DFT results

| Compound | Space group | Functional | Density of states within about 0.2 eV of the Fermi level [states/eV per atom] | Shear modulus (Hill average) [GPa] | Young's modulus (Hill average) [GPa] | Poisson's ratio (Hill average) | Longitudinal speed of sound in a polycrystal [km/s] | Transverse speed of sound in a polycrystal [km/s] |
|---|---|---|---|---|---|---|---|---|
| V5Co | #65 | PBEsol | 0.992 | 64.10 | 174.9 | 0.364 | 6.526 | 3.015 |